## Nb4Ir4Ga2BiSb (I-4)
HSEsol results
stiffness matrix element C13: 155.7 GPa
stiffness matrix element C33: 296.0 GPa
stiffness matrix element C44: 91.41 GPa
ν (Hill average): 0.321
vL (polycrystal): 5.127 km/s
polycrystalline transverse sound velocity: 2.634 km/s

## VRuCo2 (P4/mmm)
PBEsol results
stiffness matrix element C13: 212.9 GPa
stiffness matrix element C33: 430.8 GPa
stiffness matrix element C44: 212.9 GPa
ν (Hill average): 0.273
vL (polycrystal): 7.060 km/s
polycrystalline transverse sound velocity: 3.943 km/s

## Ba5Bi2OTe (P4/mmm)
PBEsol results
stiffness matrix element C13: 17.80 GPa
stiffness matrix element C33: 60.60 GPa
stiffness matrix element C44: 13.77 GPa
ν (Hill average): 0.266
vL (polycrystal): 3.119 km/s
polycrystalline transverse sound velocity: 1.762 km/s

## CaMg2PAs (P3m1)
PBEsol results
stiffness matrix element C13: 28.97 GPa
stiffness matrix element C33: 93.51 GPa
stiffness matrix element C44: 45.38 GPa
ν (Hill average): 0.211
vL (polycrystal): 6.145 km/s
polycrystalline transverse sound velocity: 3.717 km/s

## Zn3Se2Te (P3m1)
PBEsol results
stiffness matrix element C13: 35.28 GPa
stiffness matrix element C33: 109.4 GPa
stiffness matrix element C44: 23.40 GPa
ν (Hill average): 0.303
vL (polycrystal): 4.155 km/s
polycrystalline transverse sound velocity: 2.210 km/s

## Sc5Ga3N8 (R-3m)
PBEsol results
stiffness matrix element C13: 102.6 GPa
stiffness matrix element C33: 430.1 GPa
stiffness matrix element C44: 94.44 GPa
ν (Hill average): 0.275
vL (polycrystal): 8.283 km/s
polycrystalline transverse sound velocity: 4.614 km/s

## MoPt2Ag (P4/mmm)
PBEsol results
stiffness matrix element C13: 170.1 GPa
stiffness matrix element C33: 306.0 GPa
stiffness matrix element C44: 97.83 GPa
Drude ħω_p (rms average over x, y and z): 5.844 eV
ωp (basal plane): 6.073 eV
c-axis unscreened plasma energy: 5.357 eV

## PbZnSSe (P6_3mc)
rVV10 results
stiffness matrix element C13: 21.22 GPa
stiffness matrix element C33: 67.16 GPa
stiffness matrix element C44: 7.98 GPa
ν (Hill average): 0.340

## K2SrSnTe4 (I-42m)
PBEsol results
stiffness matrix element C13: 10.89 GPa
stiffness matrix element C33: 47.07 GPa
stiffness matrix element C44: 1.19 GPa
ν (Hill average): 0.386

## VNi (P4/mmm)
optB86b-vdW results
stiffness matrix element C13: 153.0 GPa
stiffness matrix element C33: 358.0 GPa
stiffness matrix element C44: 137.2 GPa
ν (Hill average): 0.320
vL (polycrystal): 6.534 km/s
polycrystalline transverse sound velocity: 3.365 km/s

## In2Al3P5 (I-4m2)
PBEsol results
stiffness matrix element C13: 61.05 GPa
stiffness matrix element C33: 111.0 GPa
stiffness matrix element C44: 51.04 GPa
ν (Hill average): 0.285
empirical Vickers hardness estimate: 5.940 GPa
vL (polycrystal): 6.149 km/s

## CdCu (P-6m2)
PBEsol results
stiffness matrix element C13: 82.04 GPa
stiffness matrix element C33: 188.1 GPa
stiffness matrix element C44: 46.13 GPa
ν (Hill average): 0.360
vL (polycrystal): 3.991 km/s
polycrystalline transverse sound velocity: 1.866 km/s

## Cs2Na2HgP2 (R-3m)
PBEsol results
stiffness matrix element C13: 12.20 GPa
stiffness matrix element C33: 24.24 GPa
stiffness matrix element C44: 3.38 GPa
ν (Hill average): 0.367
vL (polycrystal): 2.399 km/s
polycrystalline transverse sound velocity: 1.100 km/s

## TiPdGe (P-6m2)
PBEsol results
stiffness matrix element C13: 93.02 GPa
stiffness matrix element C33: 226.7 GPa
stiffness matrix element C44: 60.63 GPa
Drude ħω_p (rms average over x, y and z): 3.679 eV
ωp (basal plane): 2.611 eV
c-axis unscreened plasma energy: 5.194 eV

## Ti2NbZn (I4/mmm)
PBEsol results
stiffness matrix element C13: 102.9 GPa
stiffness matrix element C33: 188.7 GPa
stiffness matrix element C44: 54.60 GPa
Drude ħω_p (rms average over x, y and z): 4.121 eV
ωp (basal plane): 4.021 eV
c-axis unscreened plasma energy: 4.313 eV

## Bi2STeI2 (P3m1)
LDA results
stiffness matrix element C13: 14.53 GPa
stiffness matrix element C33: 30.97 GPa
stiffness matrix element C44: 10.61 GPa
ν (Hill average): 0.283

## LiRb2TeF (P4/mmm)
PBEsol results
stiffness matrix element C13: 19.23 GPa
stiffness matrix element C33: 29.42 GPa
stiffness matrix element C44: 22.25 GPa
ν (Hill average): 0.309
vL (polycrystal): 3.107 km/s
polycrystalline transverse sound velocity: 1.632 km/s

## VMnAl (I4mm)
HSE06 results
stiffness matrix element C13: 119.3 GPa
stiffness matrix element C33: 293.3 GPa
stiffness matrix element C44: 134.1 GPa
ν (Hill average): 0.233
vL (polycrystal): 7.853 km/s
polycrystalline transverse sound velocity: 4.631 km/s

## Pb6CdSe7 (I4/mmm)
PBEsol results
stiffness matrix element C13: 14.60 GPa
stiffness matrix element C33: 132.8 GPa
stiffness matrix element C44: 15.19 GPa
ν (Hill average): 0.276
vL (polycrystal): 3.318 km/s
polycrystalline transverse sound velocity: 1.845 km/s

## KIBr2 (P6_3/mmc)
HSE06 results
stiffness matrix element C13: 7.75 GPa
stiffness matrix element C33: 21.59 GPa
stiffness matrix element C44: 0.39 GPa
ν (Hill average): 0.426

## LaTeF (P6_3/mmc)
PBEsol results
stiffness matrix element C13: 42.51 GPa
stiffness matrix element C33: 114.2 GPa
stiffness matrix element C44: 45.79 GPa
ν (Hill average): 0.269
vL (polycrystal): 4.401 km/s
polycrystalline transverse sound velocity: 2.474 km/s

## Hf2WPd (P4/mmm)
HSE06 results
stiffness matrix element C13: 115.8 GPa
stiffness matrix element C33: 244.0 GPa
stiffness matrix element C44: 61.22 GPa
ν (Hill average): 0.339
vL (polycrystal): 4.101 km/s
polycrystalline transverse sound velocity: 2.025 km/s

## Ti2ZnGe (I4/mmm)
HSE06 results
stiffness matrix element C13: 89.30 GPa
stiffness matrix element C33: 211.3 GPa
stiffness matrix element C44: 113.9 GPa
ν (Hill average): 0.256
vL (polycrystal): 6.037 km/s
polycrystalline transverse sound velocity: 3.457 km/s

## AuAlSe2 (P4_2/m)
PBEsol results
stiffness matrix element C13: 7.58 GPa
stiffness matrix element C33: 57.49 GPa
stiffness matrix element C44: 4.69 GPa
ν (Hill average): 0.289
vL (polycrystal): 2.012 km/s
polycrystalline transverse sound velocity: 1.095 km/s